LAK on r2SCAN geometries run on amorphous Ga-Zn oxide (Ga:Zn = 1:1), H atom (neighbours Zn at 1.64 Å (which has 3 O), Zn at 1.66 Å (3 O); nearest O at 2.47 and 2.57 Å) at an O vacancy with one H 4.0 Å away (charge -1; as H on metal; the missing O was bonded to 2 Ga and 2 Zn; the metals nearest to the vacant site are Ga at 1.3 Å, Zn at 1.8 Å, Zn at 2.1 Å, Zn at 3.2 Å and Zn at 3.4 Å) (remark: such values missed their lab check, which had only other elements; a learned potential made the glass; metals trap two of the electrons) finished: electric quadrupole coupling constant C_Q of the ²H nucleus = 0.074 MHz, quadrupolar asymmetry = 0.37
LAK on r2SCAN geometries run on amorphous In-Ga oxide (In:Ga = 2:1), H atom (of a hydroxyl; nearest O at 0.981 and 1.99 Å; its O has In at 2.19 Å (which has 6 O), In at 2.23 Å (6 O), Ga at 2.24 Å (6 O)) at interstitial H (charge -1; as a hydroxyl; nearest metals Ga at 2.6 Å, In at 2.7 Å, In at 2.7 Å, In at 2.8 Å and Ga at 3.0 Å) (remark: such values missed their lab check, which had only other elements; a learned potential made the glass; it may ionize in a larger cell; metals trap two of the electrons, and in HSE06 such forms are almost never as stable as charge +1) finished: electric quadrupole coupling constant C_Q of the ²H nucleus = 0.248 MHz, quadrupolar asymmetry = 0.04
HSE06 on r2SCAN geometries run on amorphous In-Ga-O with In:Ga = 1:1, H atom (neighbours Ga at 1.55 Å (which has 3 O), In at 2.29 Å (5 O); nearest O at 2.60 and 2.63 Å) at interstitial H (charge -1; as H on metal; nearest metals Ga at 1.5 Å, In at 2.3 Å, Ga at 3.2 Å, In at 3.3 Å and Ga at 3.3 Å) (remark: such values missed their lab check, which had only other elements; a learned potential made the glass; usually not the lowest form at this charge) finished: electric quadrupole coupling constant C_Q of the ²H nucleus = 0.080 MHz, quadrupolar asymmetry = 0.10
LAK on r2SCAN geometries run on amorphous In-Ga-O with In:Ga = 1:5, H atom (neighbours Ga at 1.54 Å (which has 3 O); nearest O at 2.56 and 2.64 Å) at interstitial H (charge -1; as H on metal; nearest metals Ga at 1.5 Å, Ga at 3.0 Å, Ga at 3.0 Å, Ga at 3.2 Å and Ga at 3.3 Å) (remark: such values missed their lab check, which had only other elements; a learned potential made the glass; usually not the lowest form at this charge) finished: electric quadrupole coupling constant C_Q of the ²H nucleus = 0.083 MHz, quadrupolar asymmetry = 0.02
r2SCAN run on amorphous InGaZnO4, H atom (neighbours Ga at 1.68 Å (which has 4 O), Zn at 1.75 Å (3 O); nearest O at 2.52 and 2.63 Å) at an O vacancy holding one H (charge -1; as H on metal; the missing O was bonded to 1 In, 2 Ga and 1 Zn; nearest metals Zn at 1.9 Å, Ga at 1.9 Å, In at 2.5 Å, Ga at 2.9 Å and Ga at 3.1 Å) (remark: such values missed their lab check, which had only other elements; a learned potential made the glass; it may ionize in a larger cell; metals trap two of the electrons, and in HSE06 such forms are almost never as stable as charge +1; includes a lasting rearrangement of the glass) finished: electric quadrupole coupling constant C_Q of the ²H nucleus = 0.077 MHz, quadrupolar asymmetry = 0.23
HSE06 on r2SCAN geometries run on amorphous InGaZnO_x (In/Ga/Zn molar ratio 3/2/1), H atom (neighbours In at 1.76 Å (which has 4 O), Zn at 2.08 Å (4 O); nearest O at 2.53 and 2.71 Å) at interstitial H (charge -1; as H on metal; nearest metals In at 1.8 Å, Zn at 2.1 Å, Ga at 2.7 Å, Zn at 3.1 Å and Ga at 3.5 Å) (remark: such values missed their lab check, which had only other elements; a learned potential made the glass; usually not the lowest form at this charge) finished: electric quadrupole coupling constant C_Q of the ²H nucleus = 0.060 MHz, quadrupolar asymmetry = 0.16
HSE06 on r2SCAN geometries run on amorphous Ga-Zn-O with Ga:Zn = 5:1, H atom (neighbours Zn at 1.72 Å (which has 4 O), Ga at 1.79 Å (4 O); nearest O at 2.42 and 2.54 Å) at an O vacancy holding one H (charge -1; as H on metal; the missing O was bonded to 2 Ga and 1 Zn; nearest metals Ga at 1.6 Å, Ga at 1.6 Å, Zn at 2.3 Å, Ga at 2.9 Å and Ga at 3.1 Å) (remark: such values missed their lab check, which had only other elements; a learned potential made the glass; metals trap two of the electrons) finished: electric quadrupole coupling constant C_Q of the ²H nucleus = -0.039 MHz, quadrupolar asymmetry = 0.45
LAK on r2SCAN geometries run on amorphous In2O3 (a-In2O3), H atom (neighbours In at 1.81 Å (which has 4 O), In at 2.27 Å (5 O); nearest O at 2.47 and 2.49 Å; H at 2.12 Å) at an O vacancy holding two H (charge 0; as two H on metals; the missing O was bonded to 4 In; nearest metals In at 2.0 Å, In at 2.2 Å, In at 2.3 Å, In at 2.4 Å and In at 3.3 Å) (remark: such values missed their lab check, which had only other elements; a learned potential made the glass) finished: electric quadrupole coupling constant C_Q of the ²H nucleus = 0.058 MHz, quadrupolar asymmetry = 0.06
LAK on r2SCAN geometries run on amorphous In-Zn-O with In:Zn = 1:3, H atom (neighbours Zn at 1.70 Å (which has 3 O), Zn at 1.84 Å (3 O); nearest O at 2.62 and 2.92 Å) at an O vacancy holding one H (charge +1; as H on metal; the missing O was bonded to 2 In and 2 Zn; nearest metals Zn at 1.9 Å, Zn at 2.2 Å, In at 2.4 Å, In at 2.4 Å and Zn at 3.1 Å) (remark: such values missed their lab check, which had only other elements; a learned potential made the glass) finished: electric quadrupole coupling constant C_Q of the ²H nucleus = 0.042 MHz, quadrupolar asymmetry = 0.50
HSE06 on r2SCAN geometries run on amorphous InGaZnO_x (In/Ga/Zn molar ratio 1/4/1), H atom (of a hydroxyl; nearest O at 0.988 and 1.81 Å; its O has Ga at 1.91 Å (which has 4 O), Ga at 1.98 Å (4 O)) at interstitial H (charge -1; as a hydroxyl; nearest metals Ga at 2.5 Å, Ga at 2.5 Å, Ga at 2.7 Å, Ga at 2.9 Å and Zn at 2.9 Å) (remark: such values missed their lab check, which had only other elements; a learned potential made the glass; metals trap two of the electrons, and in HSE06 such forms are almost never as stable as charge +1; includes a lasting rearrangement of the glass) finished: electric quadrupole coupling constant C_Q of the ²H nucleus = 0.222 MHz, quadrupolar asymmetry = 0.12
r2SCAN run on amorphous Ga-Zn-O with Ga:Zn = 1:2, H atom (of a hydroxyl; nearest O at 0.969 and 2.42 Å; its O has Zn at 2.01 Å (which has 4 O), Zn at 2.04 Å (4 O), Zn at 2.05 Å (4 O)) at interstitial H (charge +1; as a hydroxyl; nearest metals Zn at 2.4 Å, Zn at 2.5 Å, Zn at 2.6 Å, Zn at 3.2 Å and Zn at 3.2 Å) (remark: such values missed their lab check, which had only other elements; a learned potential made the glass) finished: electric quadrupole coupling constant C_Q of the ²H nucleus = 0.293 MHz, quadrupolar asymmetry = 0.04
r2SCAN run on amorphous Ga-Zn-O with Ga:Zn = 2:1, H atom (neighbours Ga at 1.55 Å (which has 3 O); nearest O at 2.68 and 2.72 Å) at interstitial H (charge -1; as H on metal; nearest metals Ga at 1.6 Å, Ga at 3.3 Å, Ga at 3.4 Å, Ga at 3.5 Å and Ga at 3.5 Å) (remark: such values missed their lab check, which had only other elements; a learned potential made the glass; usually not the lowest form at this charge) finished: electric quadrupole coupling constant C_Q of the ²H nucleus = 0.076 MHz, quadrupolar asymmetry = 0.01
r2SCAN run on amorphous In-Ga-O with In:Ga = 3:1, H atom (of a hydroxyl; nearest O at 1.015 and 1.54 Å; its O has Ga at 1.95 Å (which has 3 O), In at 2.16 Å (5 O)) at interstitial H (charge -1; as a hydroxyl; nearest metals Ga at 2.3 Å, In at 2.4 Å, Ga at 2.6 Å, In at 2.6 Å and In at 3.4 Å) (remark: such values missed their lab check, which had only other elements; a learned potential made the glass; it may ionize in a larger cell; metals trap two of the electrons, and in HSE06 such forms are almost never as stable as charge +1) finished: electric quadrupole coupling constant C_Q of the ²H nucleus = 0.156 MHz, quadrupolar asymmetry = 0.15
LAK on r2SCAN geometries run on amorphous InGaZnO_x (In/Ga/Zn molar ratio 2/3/1), H atom (neighbours Ga at 1.58 Å (which has 4 O); nearest O at 2.49 and 2.52 Å; H at 2.03 Å) at an O vacancy holding two H (charge 0; as two H on metals; the missing O was bonded to 1 In, 2 Ga and 1 Zn; nearest metals Ga at 2.0 Å, Ga at 2.2 Å, In at 2.3 Å, Zn at 2.8 Å and Ga at 3.4 Å) (remark: such values missed their lab check, which had only other elements; a learned potential made the glass) finished: electric quadrupole coupling constant C_Q of the ²H nucleus = 0.076 MHz, quadrupolar asymmetry = 0.04
LAK on r2SCAN geometries run on amorphous InGaZnO_x (In/Ga/Zn molar ratio 2/1/2), H atom (neighbours Zn at 1.65 Å (which has 3 O), Zn at 1.67 Å (3 O); nearest O at 2.63 and 2.78 Å) at an O vacancy holding one H (charge +1; as H on metal; the missing O was bonded to 1 Ga and 3 Zn; nearest metals Zn at 2.0 Å, Zn at 2.2 Å, Ga at 2.3 Å, Zn at 2.7 Å and Zn at 3.3 Å) (remark: such values missed their lab check, which had only other elements; a learned potential made the glass) finished: electric quadrupole coupling constant C_Q of the ²H nucleus = 0.080 MHz, quadrupolar asymmetry = 0.23
HSE06 on r2SCAN geometries run on amorphous InGaZnO_x (In/Ga/Zn molar ratio 1/3/6), H atom (neighbours In at 1.86 Å (which has 4 O), In at 2.30 Å (5 O); nearest O at 2.61 and 2.75 Å) at an O vacancy holding one H (charge +1; as H on metal; the missing O was bonded to 3 In and 1 Zn; nearest metals In at 2.2 Å, In at 2.5 Å, Zn at 2.5 Å, In at 2.5 Å and In at 3.0 Å) (remark: such values missed their lab check, which had only other elements; a learned potential made the glass) finished: electric quadrupole coupling constant C_Q of the ²H nucleus = 0.038 MHz, quadrupolar asymmetry = 0.44
HSE06 on r2SCAN geometries run on amorphous InGaZnO_x (In/Ga/Zn molar ratio 2/1/3), H atom (neighbours In at 1.97 Å (which has 4 O), In at 2.03 Å (5 O); nearest O at 2.64 and 2.78 Å) at an O vacancy holding one H (charge +1; as H on metal; the missing O was bonded to 2 In and 1 Ga; nearest metals In at 2.1 Å, In at 2.3 Å, Ga at 2.7 Å, Zn at 3.0 Å and Ga at 3.2 Å) (remark: such values missed their lab check, which had only other elements; a learned potential made the glass; includes a lasting rearrangement of the glass) finished: electric quadrupole coupling constant C_Q of the ²H nucleus = 0.040 MHz, quadrupolar asymmetry = 0.32
r2SCAN run on amorphous InGaZnO_x (In/Ga/Zn molar ratio 4/2/3), H atom (neighbours Ga at 1.73 Å (which has 5 O), Zn at 1.75 Å (4 O); nearest O at 2.50 and 2.67 Å) at an O vacancy with one H 2.8 Å away (charge -1; as H on metal; the missing O was bonded to 3 In; the metals nearest to the vacant site are In at 1.9 Å, In at 2.0 Å, In at 2.5 Å, In at 3.1 Å and In at 3.2 Å) (remark: such values missed their lab check, which had only other elements; a learned potential made the glass; metals trap two of the electrons, and in HSE06 such forms are almost never as stable as charge +1; the sign means little, as η is near 1) finished: electric quadrupole coupling constant C_Q of the ²H nucleus = -0.039 MHz, quadrupolar asymmetry = 0.96